Task: estimate the RPBE//rev-vdW-DF2 result for Sc(Me-amd)Cp2 adsorbed on Al/Sc-terminated Al3Sc(111) precovered with 2.0 (Cp) per nm² (2.03 nm² cell, Me-amd: N,N'-dimethylacetamidinate) (remark: the same calculation in rev-vdW-DF2 missed its lab check on clean surfaces).
Answer: adsorption energy (negative if bound) 0.50 eV and change in adsorption energy from the clean surface (positive if weaker) 0.37 eV

Q: What does rev-vdW-DF2 give for adsorbed H₂O₂ on Ir(111) (cyclopentadienyl precoverage 1.9 nm⁻²) (1.61 nm² cell) (remark: this method missed its lab check on clean surfaces; the layer has a lower arrangement that the search missed)?
A: The adsorption energy (negative if bound) is -0.68 eV.

Q: What does rev-vdW-DF2 give for Co(CO)₃(NO) adsorbed on the N(CH₃)₂-precovered Si-terminated CoSi₂(111) surface (2.7 N(CH₃)₂/nm²) (1.12 nm² cell) (remark: this method missed its lab check on clean surfaces)?
A: The adsorption energy (negative if bound) is -0.59 eV and the change in adsorption energy from the clean surface (positive if weaker) is -0.20 eV.

Q: What does optB88-vdW//rev-vdW-DF2 give for adsorbed HF on Ru(0001) with preadsorbed O at 13.8 atoms/nm² (1.02 nm² cell) (remark: the same calculation in rev-vdW-DF2 missed its lab check on clean surfaces)?
A: The adsorption energy (negative if bound) is -0.25 eV and the change in adsorption energy from the clean surface (positive if weaker) is -0.02 eV.

Q: What does optB88-vdW//rev-vdW-DF2 give for Al(C2H5)3 adsorbed on Al-terminated θ-CuAl2(001) precovered with 2.2 Me-amd per nm² (1.83 nm² cell, Me-amd: N,N'-dimethylacetamidinate) (remark: the same calculation in rev-vdW-DF2 missed its lab check on clean surfaces; the surface itself rearranges; the layer has a lower arrangement that the search missed)?
A: The adsorption energy (negative if bound) is -1.53 eV.

Q: What does RPBE-D3//r²SCAN+rVV10 give for SiMe3(NMe2) adsorbed on α-cristobalite SiO2(101) with 4.9 Cl per nm² (coverage 0.61 per nm², intact) (remark: not checked against measurements)?
A: The adsorption energy (negative if bound) is -0.40 eV.

Task: estimate the optB88-vdW//rev-vdW-DF2 result for AlCpI2 adsorbed on Al-terminated NiAl(100) (remark: the same calculation in rev-vdW-DF2 missed its lab check; an adsorbate's ring lies on the surface, and has nearly left its metal).
Answer: adsorption energy (negative if bound) -3.63 eV and formation energy (against Al(s), CH4(g), HI(g) and H2(g)) 0.05 eV

Task: estimate the rev-vdW-DF2 result for NiCl₂* on NiSi₂(111) (Si-terminated) with 15.6 Ni per nm² pre-adsorbed (1.15 nm² cell) (remark: this method missed its lab check on clean surfaces).
Answer: adsorption energy (negative if bound) -3.62 eV

Task: estimate the RPBE-D3//r²SCAN+rVV10 result for O₃ on fluorine-treated hexagonal La₂O₃(0001), F density 15.0 nm⁻² (coverage 0.83 per nm², intact) (remark: not checked against measurements; one of several forms of this termination; the surface is metastable, as it has a lower form; a bond of the surface opens).
Answer: adsorption energy (negative if bound) 0.00 eV

Q: What does optB88-vdW//rev-vdW-DF2 give for the Al(CH₃)₃ adsorbate on the CoAl(110) slab with mixed Al–Co termination and a pre-existing adlayer of 3.3 CH₂CHCH₂ units per nm² (0.91 nm² cell) (remark: the same calculation in rev-vdW-DF2 missed its lab check on clean surfaces)?
A: The adsorption energy (negative if bound) is -0.90 eV.

Q: What does RPBE//rev-vdW-DF2 give for adsorbed CH₃NC(CH₃)NCH₂ on Cu(111) (remark: the same calculation in rev-vdW-DF2 missed its lab check)?
A: The adsorption energy (negative if bound) is -0.09 eV and the formation energy (against CH4(g), NH3(g) and H2(g)) is 6.69 eV.

Task: estimate the rev-vdW-DF2//r²SCAN+rVV10 result for CF₂ adsorbate on the clean (110) face of rutile-structured GeO₂ (coverage 0.93 per nm², intact) (remark: not checked against measurements; depends on the slab's thickness).
Answer: adsorption energy (negative if bound) -2.02 eV